First-principles data

monoclinic W3MoGeSi7 in No. 8 was studied in LDA (remark: doubtful: it includes the strain energy of another functional's geometry), where its formation energy from the elements equals -0.41 eV per atom. MoPtSe4 in P-6m2 was studied in LDA (remark: doubtful: it includes the strain energy of another functional's geometry), where its formation energy from the elements equals -0.28 eV per atom. Cu2CdSnO4 in P-3m1 was studied in PBEsol, where its formation energy from the elements equals -0.82 eV per atom. Within LDA, HfZrW2Mo2 in Imm2 (remark: doubtful: it includes the strain energy of another functional's geometry) is found to have a formation energy from the elements of -0.14 eV per atom. Within PET-MAD-S 1.6 (machine-learned potential), orthorhombic Sn2GePb in No. 25 is found to have a formation energy from the elements of 0.11 eV per atom. Within PBEsol, orthorhombic In2Al2PAs3 in No. 25 is found to have a formation energy from the elements of -0.32 eV per atom. monoclinic intermetallic WMo7 in No. 10 was studied in PBE (remark: doubtful: it includes the strain energy of another functional's geometry), where its formation energy from the elements equals 0.03 eV per atom. Within rev-vdW-DF2, monoclinic tantalum tungsten carbide (Ta3W2C5) in No. 12 (remark: doubtful: it includes the strain energy of another functional's geometry) is found to have a formation energy from the elements of -0.33 eV per atom. Within r2SCAN, Hf3V3C4 in P3m1 is found to have a formation energy from the elements of -0.61 eV per atom. PbCd3S4 in R3m was studied in PBEsol, where its formation energy from the elements equals -0.52 eV per atom. monoclinic Ga8P3As3Sb2 in No. 6 was studied in r2SCAN, where its formation energy from the elements equals -0.37 eV per atom. CoPtNiAl in Pmmm was studied in PBE (remark: doubtful: it includes the strain energy of another functional's geometry), where its formation energy from the elements equals -0.43 eV per atom. AuHg in P63/mmc was studied in PET-OMAD-S (machine-learned potential), where its formation energy from the elements equals 0.01 eV per atom. Ni3Cu3In2 in Pmm2 was studied in PET-OMat-S (machine-learned potential), where its formation energy from the elements equals -0.04 eV per atom. Within LDA, monoclinic hafnium zirconium oxide (HfZrO4) in No. 12 (remark: doubtful: it includes the strain energy of another functional's geometry) is found to have a formation energy from the elements of -3.81 eV per atom. Within PBE+D3(BJ), orthorhombic silver gallium antimonide (Ag6GaSb) in No. 25 (remark: doubtful: it includes the strain energy of another functional's geometry) is found to have a formation energy from the elements of 0.01 eV per atom. Within PBE, tetragonal intermetallic Co2FeMg in No. 123 is found to have a formation energy from the elements of 0.04 eV per atom. Within PET-OMAD-S (machine-learned potential), trigonal intermetallic AgCu5Sn6 in No. 164 is found to have a formation energy from the elements of -0.05 eV per atom. orthorhombic yttrium scandium gallium nitride (YScGaN3) in No. 44 was studied in PBEsol, where its formation energy from the elements equals -1.27 eV per atom. Within SevenNet-l3i5 (machine-learned potential), orthorhombic intermetallic NiAgSn8 in No. 21 is found to have a formation energy from the elements of -0.05 eV per atom. Within PBEsol, rhombohedral lithium tantalum niobium oxide (Li2TaNbO6) in No. 146 (remark: doubtful: it includes the strain energy of another functional's geometry) is found to have a formation energy from the elements of -2.70 eV per atom. hexagonal BiTeF in No. 186 was studied in rVV10, where its formation energy from the elements equals -1.17 eV per atom. Within WC, orthorhombic lutetium tantalum oxide (LuTaO4) in No. 65 is found to have a formation energy from the elements of -3.35 eV per atom. Within PET-OMat-S (machine-learned potential), tetragonal intermetallic PdNi2 in No. 139 is found to have a formation energy from the elements of 0.03 eV per atom. Within r2SCAN, tetragonal W2Ge3C5 in No. 119 is found to have a formation energy from the elements of 0.51 eV per atom. tetragonal sodium hafnium oxide (Na2Hf2O5) in No. 123 was studied in MACE-MPA-0 (machine-learned potential), where its formation energy from the elements equals -2.95 eV per atom. Ga3P2As in Imm2 was studied in PW91, where its formation energy from the elements equals -0.40 eV per atom. Si5C4Ge in I-4 was studied in rev-vdW-DF2, where its formation energy from the elements equals 0.06 eV per atom. Within PET-OMat-S (machine-learned potential), rhombohedral molybdenum titanium silicide (MoTiSi2) in No. 166 is found to have a formation energy from the elements of -0.14 eV per atom. Zr2GeSiO8 in Cmm2 was studied in PBEsol, where its formation energy from the elements equals -2.78 eV per atom. trigonal PbSrSb4O12 in No. 162 was studied in PBEsol, where its formation energy from the elements equals -1.73 eV per atom. Within PBEsol, tetragonal SnSiO4 in No. 109 is found to have a formation energy from the elements of -2.17 eV per atom.